Simulation summary

Task: estimate the HSE06 hybrid DFT result for Al2RhNi (R3m).
Answer: lowest optical-branch frequency at the BZ center (negative for an imaginary mode) 84.54 cm^-1

Task: estimate the r2SCAN meta-GGA result for B7P2Bi3Sb2 (R3m).
Answer: lowest optical-branch frequency at the BZ center (negative for an imaginary mode) 42.35 cm^-1

Task: estimate the SevenNet-0 (machine-learned potential) result for CdBa2Te2F2 (P-4m2).
Answer: lowest optical-branch frequency at the BZ center (negative for an imaginary mode) 39.37 cm^-1

Q: What does HSEsol give for infinite-layer CuSrO2?
A: The lowest optical-branch frequency at the BZ center (negative for an imaginary mode) is 158.4 cm^-1.

Q: What does MACE-MPA-0 (machine-learned potential) give for AgCs2Cl7 (I4/mmm)?
A: The lowest optical-branch frequency at the BZ center (negative for an imaginary mode) is 31.24 cm^-1.

Q: What does optB86b-vdW give for CdAt2 (P42/nmc)?
A: The lowest optical-branch frequency at the BZ center (negative for an imaginary mode) is 19.80 cm^-1.

Q: What does HSE06 hybrid DFT give for Pd2Rb3KH4 (Amm2) (-2.4% uniaxial strain along [010])?
A: The lowest optical-branch frequency at the BZ center (negative for an imaginary mode) is 43.44 cm^-1.

Task: estimate the r2SCAN meta-GGA result for Nb4B2SnTe (P-6m2).
Answer: lowest optical-branch frequency at the BZ center (negative for an imaginary mode) 88.12 cm^-1

Q: What does r²SCAN+D3(BJ) give for La4AsPI4 (C2/m)?
A: The lowest optical-branch frequency at the BZ center (negative for an imaginary mode) is 55.35 cm^-1.

Q: What does PET-OMAD-S (machine-learned potential) give for stannite Cu2ZnSiTe4 (I-42m)?
A: The lowest optical-branch frequency at the BZ center (negative for an imaginary mode) is 51.45 cm^-1.

Q: What does PET-OMat-S+D3(BJ) (machine-learned potential) give for Ga2In2SSe3 (Pm) (-3% biaxial strain in the (001) plane, other dimensions held)?
A: The lowest optical-branch frequency at the BZ center (negative for an imaginary mode) is 45.56 cm^-1.

Q: What does r2SCAN meta-GGA give for Rh4Ru2Sc3Zr3 (I4/mmm)?
A: The lowest optical-branch frequency at the BZ center (negative for an imaginary mode) is 88.67 cm^-1.

Task: estimate the SevenNet-l3i5 (machine-learned potential) result for Ni2AgCuIn2 (P3m1) (-2% biaxial strain in the (11-20) plane).
Answer: lowest optical-branch frequency at the BZ center (negative for an imaginary mode) 60.69 cm^-1

Q: What does r²SCAN+D3(BJ)-ATM give for LiNbO3-type zinc metatitanate (R3c)?
A: The lowest optical-branch frequency at the BZ center (negative for an imaginary mode) is 128.9 cm^-1, the average high-frequency dielectric constant is 5.534, the isotropically averaged refractive index n(λ → ∞) is 2.352 and the double refraction (ne − no) is -0.141.

Q: What does SevenNet-l3i5 (machine-learned potential) give for Al2CuY (Cmcm) (remark: doubtful: it relaxed to a cell whose proportions differ from the given one's by over 8%)?
A: The lowest optical-branch frequency at the BZ center (negative for an imaginary mode) is 91.37 cm^-1.

Task: estimate the GGA-PBEsol result for GaAgZnCa (F-43m).
Answer: lowest optical-branch frequency at the BZ center (negative for an imaginary mode) 88.01 cm^-1